DFT results

Compound & Space group & System & Method & Remark & Formation enthalpy [eV] \\
\hline
Ti₂SiMoC₄ & P3m1, #156 & neutral Ti antisite on the Mo site (TiMo) (site 2 of 2), 48-atom cell, from the pure elements & MS-B86bl & doubtful: it includes the strain energy of another functional's geometry & -1.5 \\